DFT results

## Li6Mn2ON2S [Pc], transition: Néel
HSE06 fit to orders results
mean-field Néel temperature by the fit to orders in HSE06: 2357 K
Curie-Weiss temperature by the fit to orders in HSE06: -3691 K
magnon bandwidth by the fit to orders in HSE06: 239 meV
magnon speed by the fit to orders in HSE06: 65.1 km/s

## NbWO4 [No. 13], transition: Néel
HSE06 fit to orders results
mean-field Néel temperature by the fit to orders in HSE06: 1113 K
Curie-Weiss temperature by the fit to orders in HSE06: -1139 K
magnon bandwidth by the fit to orders in HSE06: 194 meV
magnon speed by the fit to orders in HSE06: 74.7 km/s

## Cr(OH)Cl2 [No. 70], transition: Néel
HSE06 fit to orders results
mean-field Néel temperature by the fit to orders in HSE06: 61 K
Curie-Weiss temperature by the fit to orders in HSE06: 9 K
magnon bandwidth by the fit to orders in HSE06: 15 meV
magnon speed by the fit to orders in HSE06: 2.3 km/s

## grattarolaite (Fe3O3(PO4)) [R3m], transition: Néel
HSE06 fit to orders results
mean-field Néel temperature by the fit to orders in HSE06: 482 K
Curie-Weiss temperature by the fit to orders in HSE06: -812 K
magnon bandwidth by the fit to orders in HSE06: 62 meV
magnon speed by the fit to orders in HSE06: 21.5 km/s

## Sr2Fe3PoO6 [I-42m], transition: Néel
HSE06 fit to orders results
mean-field Néel temperature by the fit to orders in HSE06: 1333 K
Curie-Weiss temperature by the fit to orders in HSE06: -1452 K
magnon bandwidth by the fit to orders in HSE06: 137 meV
magnon speed by the fit to orders in HSE06: 43.4 km/s

## V2SiO5 [No. 70], transition: Néel
HSE06 fit to orders results
mean-field Néel temperature by the fit to orders in HSE06: 529 K
Curie-Weiss temperature by the fit to orders in HSE06: -476 K
magnon bandwidth by the fit to orders in HSE06: 144 meV
magnon speed by the fit to orders in HSE06: 39.6 km/s

## Mn4GeSe2 [No. 139], transition: Néel
HSE06 fit to orders results
mean-field Néel temperature by the fit to orders in HSE06: 1097 K
Curie-Weiss temperature by the fit to orders in HSE06: -1897 K
magnon bandwidth by the fit to orders in HSE06: 119 meV
magnon speed by the fit to orders in HSE06: 34.9 km/s

## Li2CrO3 [No. 70], transition: Néel
HSE06 fit to orders results
mean-field Néel temperature by the fit to orders in HSE06: 88 K
Curie-Weiss temperature by the fit to orders in HSE06: 34 K
magnon bandwidth by the fit to orders in HSE06: 38 meV
magnon speed by the fit to orders in HSE06: 3.4 km/s

## MnO [R-3m], transition: Néel
HSE06 fit to orders results
mean-field Néel temperature by the fit to orders in HSE06: 262 K
Curie-Weiss temperature by the fit to orders in HSE06: -619 K
magnon bandwidth by the fit to orders in HSE06: 42 meV
magnon speed by the fit to orders in HSE06: 15.7 km/s
experiment: MnO (fcc, Fm-3m): Curie-Weiss temperature = -610 K

## MgVO2 [No. 141], transition: Néel
HSE06 fit to orders results
mean-field Néel temperature by the fit to orders in HSE06: 736 K
Curie-Weiss temperature by the fit to orders in HSE06: -1184 K
magnon bandwidth by the fit to orders in HSE06: 161 meV
magnon speed by the fit to orders in HSE06: 51.5 km/s

## cobalt monoxide (CoO) [No. 131], transition: Néel
HSE06 fit to orders results
mean-field Néel temperature by the fit to orders in HSE06: 259 K
Curie-Weiss temperature by the fit to orders in HSE06: -280 K
magnon bandwidth by the fit to orders in HSE06: 63 meV
magnon speed by the fit to orders in HSE06: 12.6 km/s
experiment: CoO (Fm-3m): Curie-Weiss temperature = -330 K (fcc magnetic ion lattice)

## Fe2O(O2)2 [Imm2], transition: Néel
HSE06 fit to orders results
mean-field Néel temperature by the fit to orders in HSE06: 913 K
Curie-Weiss temperature by the fit to orders in HSE06: -1094 K
magnon bandwidth by the fit to orders in HSE06: 67 meV
magnon speed by the fit to orders in HSE06: 19.2 km/s

## Li3YMn2Zr2N6 [No. 8], transition: Néel
HSE06 fit to orders results
mean-field Néel temperature by the fit to orders in HSE06: 879 K
Curie-Weiss temperature by the fit to orders in HSE06: -958 K
magnon bandwidth by the fit to orders in HSE06: 90 meV
magnon speed by the fit to orders in HSE06: 34.2 km/s

## NiFeHTeO6 [P21], transition: Néel
HSE06 fit to orders results
mean-field Néel temperature by the fit to orders in HSE06: 277 K
Curie-Weiss temperature by the fit to orders in HSE06: -255 K
magnon bandwidth by the fit to orders in HSE06: 30 meV
magnon speed by the fit to orders in HSE06: 7.7 km/s

## Mg6TcO8 [No. 225], transition: Néel
HSE06 fit to orders results
mean-field Néel temperature by the fit to orders in HSE06: 13 K
Curie-Weiss temperature by the fit to orders in HSE06: -39 K

## CrSi2O5 [No. 12], transition: Néel
HSE06 fit to orders results
mean-field Néel temperature by the fit to orders in HSE06: 660 K
Curie-Weiss temperature by the fit to orders in HSE06: -739 K
magnon bandwidth by the fit to orders in HSE06: 84 meV
magnon speed by the fit to orders in HSE06: 32.9 km/s